With HSE06-D3(BJ)//r²SCAN+rVV10, we obtain for the reaction O-H* + HfCp(OMe)3 → O-Hf(C5H5)(OMe)2* + MeOH (HfCp(OMe)3 = (cyclopentadienyl)trimethoxohafnium) at a full inhibitor layer of aniline (bound by aniline + OH* → C6H6N* + H2O; 4.2 per nm²), less one molecule per cell, on non-crystalline HfO2 with 6.7 surface OH groups per square nanometer (1.19 nm² surface unit cell) (remark: not checked against measurements; one patch of a glass that a learned potential made; the top may be a constrained point on the way into the layer) a transition-state energy relative to the separated reactants of -0.41 eV and a change in transition-state energy on inhibition, inhibited minus uninhibited, most favourable site on each surface of 1.53 eV.